First-principles data

formula, space group, case, method, remark, result
AgZnInTe3, Cm, -, Boltzmann equation in r²SCAN+rVV10, -, "share of the lattice thermal conductivity that is tunnelling between modes at 300 K by the Boltzmann equation in r2SCAN 2.86 %; ratio of the best direction's lattice thermal conductivity to the worst's at 300 K by the Boltzmann equation in r2SCAN 1.25; lattice thermal conductivity in its worst direction at 300 K by the Boltzmann equation in r2SCAN 2.16 W/(m K); mean width of the phonons, as a share of their frequency, at 300 K by the Boltzmann equation in r2SCAN 2.89 %; mean lattice thermal conductivity at 300 K by the Boltzmann equation in r2SCAN 2.40 W/(m K)"
monoclinic Sr5Rh2, "C2/c, no. 15", -, G0W0@r²SCAN, -, lifetime of electrons at 2 eV by G0W0 4.1 fs; inelastic mean free path of electrons at 2 eV by G0W0 0.7 nm; inelastic mean free path of electrons at 5 eV by G0W0 0.3 nm; lifetime of holes at 2 eV by G0W0 3.3 fs; inelastic mean free path of holes at 2 eV by G0W0 0.4 nm
rhombohedral Fe3O2(O2)3, "R-3, no. 148", -, r²SCAN+U, -, bulk modulus 133 GPa
tetragonal ordered ZnSe0.2S0.8, "I-4m2, no. 119", -, "an optimally tuned hybrid (PBE-based, with a spin-orbit correction)", -, "calculated excess of the least direct gap over the band gap, by the optimally tuned hybrid 0.00 eV"
majindeite (Mg2Mo3O8), -, -, r²SCANh, -, calculated band gap 2.78 eV
hexagonal KZnP, "P63/mmc, no. 194", (11-24) face, DFT-r2SCAN, -, surface energy 0.52 J/m²
Y4PtZn, F-43m, (111) surface, DFT-r2SCAN, -, surface energy 1.09 J/m²
tetragonal RuSn2, "I4/mcm, no. 140", -, r²SCAN+rVV10, -, shear modulus 72 GPa; Young's modulus 185 GPa
Ti3WN6, Cmc21, -, G0W0@r²SCAN (with r²SCAN's spin-orbit coupling added), -, calculated least direct gap by G0W0 with spin-orbit coupling 1.90 eV; calculated excess of the least direct gap over the band gap by G0W0 with spin-orbit coupling 0.26 eV
hexagonal Sr4Zn3Si5, "P-6m2, no. 187", (11-28) face, DFT-r2SCAN, -, work function 3.37 eV
orthorhombic Hf2Al3, "Fdd2, no. 43", -, DFT-r2SCAN, -, energy of formation -0.48 eV per atom
Mn2Fe5, P-1, -, DFT-r2SCAN, -, shear modulus 60 GPa; Young's modulus 154 GPa
trigonal NiVTe2, "P-3m1, no. 164", (01-12) face, r²SCAN+rVV10, -, work function 4.85 eV
tetragonal ordered CuIn0.5Al0.5S2, "I-4, no. 82", -, Boltzmann equation in r²SCAN+rVV10, -, "share of the lattice thermal conductivity that is tunnelling between modes at 300 K by the Boltzmann equation in r2SCAN 1.75 %; ratio of the best direction's lattice thermal conductivity to the worst's at 300 K by the Boltzmann equation in r2SCAN 1.14; lattice thermal conductivity in its worst direction at 300 K by the Boltzmann equation in r2SCAN 6.50 W/(m K); mean width of the phonons, as a share of their frequency, in r2SCAN with dispersion forces at 300 K 3.4 %; mean lattice thermal conductivity at 300 K by the Boltzmann equation in r2SCAN 7.12 W/(m K)"
orthorhombic LaGaBiSb, "C2221, no. 20", -, DFT-r2SCAN, -, width of the hyperbolic range of photon energy 0.26 eV; chroma C* 2; lightness L* 75; redness a* 0.00; yellowness b* -2; least plasma energy over polarisations 0.81 eV
ZnIn2Te4, I-4, -, DFT-HSE06, -, net moment 0.00 μB per atom
LiVO(PO4), Pnma, -, "r²SCAN+U with the gap of HSE06, with independent particles", -, film's extinction coefficient k at 193 nm 0.60; film's refractive index n at 193 nm 2.29
ilmenite-type CuVO3, "R-3, no. 148", "temperature: 900, bands: hse06", "Boltzmann transport with scattering in proportion to the density of states (r²SCAN's bands fitted to HSE06's, with spin-orbit coupling)", -, "Seebeck coefficient without doping at 900 K, with scattering in proportion to the density of states -473 μV/K"
SbO(PO4), P212121, -, DFT-r2SCAN, -, bulk modulus 81 GPa
OsGa3, P42/mnm, -, DFT-HSE06, -, calculated band gap 1.13 eV
orthorhombic In2VO5, "Pna21, no. 33", -, DFT-HSE06, "without scattering by spins, k-mesh untested", lattice thermal conductivity along a at 300 K by the Boltzmann equation in HSE06 5.03 W/(m K); lattice thermal conductivity along b at 300 K by the Boltzmann equation in HSE06 3.95 W/(m K); lattice thermal conductivity along c at 300 K by the Boltzmann equation in HSE06 5.33 W/(m K); mean lattice thermal conductivity with one isotope of each element at 300 K by the Boltzmann equation in HSE06 4.78 W/(m K); lattice thermal conductivity in its best direction at 300 K by the Boltzmann equation in HSE06 5.33 W/(m K)
In4SnSe4, Pa-3, -, TASK, -, calculated excess of the least direct gap over the band gap in TASK 0.00 eV
tetragonal YCu2Si2, "I4/mmm, no. 139", (102) face, DFT-r2SCAN, -, surface energy 1.59 J/m²
cubic tribarium tungstate, "Fm-3m, no. 225", -, r²SCANh, -, calculated band gap 3.95 eV
beta-Sr2SiO4, P21/c, -, DFT-HSE06, -, static permittivity 12.7
MnPt2Se6, P-31m, -, DFT-r2SCAN, -, energy of formation -0.51 eV per atom
tetragonal Tb2CoGa8, "P4/mmm, no. 123", -, DFT-r2SCAN, 4f moments left out, net moment 0.00 μB per atom
tetragonal ruthenium sesquisilicide, "P-4c2, no. 116", -, Boltzmann equation in r²SCAN, -, "mean width of the phonons, as a share of their frequency, at 300 K by the Boltzmann equation in r2SCAN 18.97 %"
monoclinic NbW4, "C2/m, no. 12", (510) face, DFT-r2SCAN, -, surface energy 3.29 J/m²
A15 chromium, -, -, "Meep, on r²SCAN", -, wire-grid extinction ratio at 193 nm 12.5 dB; wire-grid transmittance at 193 nm 31 %
tetragonal BeZnSn2As4, "I-4, no. 82", (112) face, DFT-r2SCAN, may be polar, surface energy 0.82 J/m²
orthorhombic AuAsS, "Pca21, no. 29", -, AMSET (on r²SCAN's bands), -, mobility of electrons in the photodiode 292.5 cm²/(V s); mobility of holes in the photodiode 106.6 cm²/(V s)